Sn3GeSi2N8 (space group Pm, no. 6), under biaxial strain of +1.5% in the (100) plane, other dimensions fixed by GGA-PBEsol (remark: doubtful) -> harmonic mean of the directional hole effective masses 1.689 m_e
Sn2Co (space group I4/mcm, no. 140) by GGA-PBE (remark: doubtful: it includes the strain energy of another functional's geometry) -> enthalpy of formation -0.04 eV/atom
Sc4In3N7 (space group C2/m, no. 12) by r2SCAN+D3(BJ) -> enthalpy of formation -1.28 eV/atom
Cu2SnS3 (dicopper tin trisulfide) (space group Cm, no. 8) by LDA -> electronic density of states near the Fermi level (within about 0.4 eV) 0.348 states/eV per atom